Computed values

[HSE06] ordered K₀.₅Na₀.₅InAs in Cm, 1 + 1 superlattice: mean distance from Na to its 4 nearest neighbours = 3.222 Å, mean distance from K to its 4 nearest neighbours = 3.237 Å